Simulation summary

With r2SCAN+D3(BJ), we obtain for YHf2TaO8 (I-4m2) a softest optical mode frequency at q = 0 (negative if unstable) of -95.86 cm^-1, a relative permittivity ε_r (electronic contribution, averaged over directions) of 4.461, a mean long-wavelength refractive index of 2.112 and a birefringence n_∥ − n_⊥ relative to the optic axis of 0.131.